Calculations on the WCl₂F₃···HF precursor complex on the gas-phase protolysis pathway to WClF₄ + HCl (doublet state) with ωB97X-D3(BJ) yield a H-Cl distance (bond that the reaction forms) of 2.39 Å and a H-Cl Mayer bond order (bond that the reaction forms) of 0.07.
Calculations on the reactant complex of the gas-phase protolysis Co(tmeda)Cl2 + HN(CH3)2 → Co(N(CH3)2)(tmeda)Cl + HCl (quartet; tmeda: tetramethylethylenediamine) with ωB97X-D3(BJ) yield a H-Cl distance (bond that the reaction forms) of 2.61 Å and a H-Cl Mayer bond order (bond that the reaction forms) of 0.05.
Calculations on the transition state of the gas-phase protolysis RhCl3 + PH3 → Rh(PH2)Cl2 + HCl (singlet path) with ωB97X-D3(BJ) yield a H-Cl distance (forming bond) of 1.51 Å and a H-Cl Mayer bond order (forming bond) of 0.52.
Calculations on the gas-phase protolysis TS, VOCl₃ + CH₃CH(CH₃)OH ⟶ VO(CH₃CH(CH₃)O)Cl₂ + HCl (reaction path with 2S+1 = 1) with ωB97X-D3(BJ) yield a H-Cl distance (forming bond) of 1.45 Å and a H-Cl Mayer bond order (forming bond) of 0.64.
With ωB97X-D3(BJ), we obtain for the transition state of the gas-phase protolysis TiCpCl3 + HI → TiCpCl2I + HCl (reaction path with 2S+1 = 1) a H-Cl distance (forming bond) of 1.68 Å and a H-Cl Mayer bond order (forming bond) of 0.31.
Calculations on the transition state of the gas-phase silylation Ni(tmeda)Cl2 + SiH4 → Ni(tmeda)(SiH3)Cl + HCl (singlet path; tmeda: tetramethylethylenediamine) with ωB97X-D3(BJ) yield a H-Cl distance (forming bond) of 1.80 Å and a H-Cl Mayer bond order (forming bond) of 0.30.